Compound, Space group, Case, Theory, Computed widest gap near the Fermi level [eV], Computed gap between filled and empty levels [eV]
SnCd₃Se₄, "I4̄2m, No. 121", "substitutional Pb on the Sn site, 1 in 4", HSE, 1.536, 1.536
AlLiSi₂O₆, "C222, No. 21", "neutral O vacancy defect (2-fold site), 40-atom cell", DD-r²SCANH, 8.412, 8.412